[r²SCAN+rVV10] In(101) on K-ended KMgF3(001) (cubic perovskite structure) (remark: this method failed a lab check: a work of adhesion's change between two substrates): interface separation energy = 0.26 J/m², effective work of adhesion min(W_sep, 2γ_metal) = 0.26 J/m²
[r²SCAN+rVV10] ZrN(100) [Fm-3m]/TaN(11-20) [P-62m]: work of separation per unit area = 2.69 J/m², Φ(film) − Φ(substrate) = -3.01 eV
[r²SCAN+rVV10] HfSi2(001) [Cmcm]/Si2N2O(100) [Cmc21] (remark: this method failed a lab check: work of separation): work of separation per unit area = 2.14 J/m²
[r²SCAN+rVV10] SiC2N4(111) [Pn-3m]/Al2O3(0001) [R-3c]: work of separation per unit area = 1.07 J/m²
[r²SCAN+rVV10] In5Cl9(11-20) [R-3c]/B4C(010) [Cm]: work of separation per unit area = 1.63 J/m², dipole-induced potential shift at the interface = -0.32 eV
[r²SCAN+rVV10] W(110) coating on rock salt-structured HfC(110): interface separation energy = 4.75 J/m², effective work of adhesion min(W_sep, 2γ_metal) = 4.75 J/m², contact angle = 78 deg
[r²SCAN+rVV10] Ni2Ge(101) [Pnma]/CuRhO2(10-14) [R-3m] (remark: this method failed a lab check: work of separation): work of separation per unit area = 1.70 J/m²
[r²SCAN+rVV10] BiOCl(001) [P4/nmm]/MgRh2O4(100) [Fd-3m]: work of separation per unit area = 0.40 J/m², dipole-induced potential shift at the interface = 0.13 eV
[r²SCAN+rVV10] Pd2Si(10-10) [P-62m]/HoHg(110) [Pm-3m]: work of separation per unit area = 2.71 J/m², shortest interatomic distance across the interface = 2.64 Å, Φ(film) − Φ(substrate) = 0.94 eV
[r²SCAN+rVV10] NbAs(001) [I41md]/Ag2F(01-11) [P-3m1] (remark: the work of separation and contact potential missed their lab checks): work of separation per unit area = 1.22 J/m², Φ(film) − Φ(substrate) = -0.27 eV
[r²SCAN+rVV10] AuSn4(001) [Ccce]/TaN(10-10) [P-62m]: work of separation per unit area = 2.29 J/m², shortest interatomic distance across the interface = 2.28 Å, Φ(film) − Φ(substrate) = -0.33 eV
[r²SCAN+rVV10] Cu3NbSe4(100) [P-43m]/NaInSe2(10-14) [R-3m]: work of separation per unit area = 0.52 J/m², dipole-induced potential shift at the interface = 0.59 eV
[r²SCAN+rVV10] Ni3Sn4(100) [C2/m]/Cd(0001) [P63/mmc] (remark: the work of separation and contact potential missed their lab checks): work of separation per unit area = 1.40 J/m², Φ(film) − Φ(substrate) = 0.68 eV
[r²SCAN+rVV10] Fe(110) coating on ζ-Fe2N-structured Mo2C(101): interface separation energy = 4.20 J/m², effective work of adhesion min(W_sep, 2γ_metal) = 4.20 J/m², contact angle = 61 deg
[r²SCAN+rVV10] Cu3TaS4(100) [P-43m]/ZrO2(001) [P42/nmc]: work of separation per unit area = 0.30 J/m²
[r²SCAN+rVV10] LuMg(100) [Pm-3m]/TaP(001) [I41md] (remark: the work of separation and contact potential missed their lab checks): work of separation per unit area = 2.80 J/m², shortest interatomic distance across the interface = 2.60 Å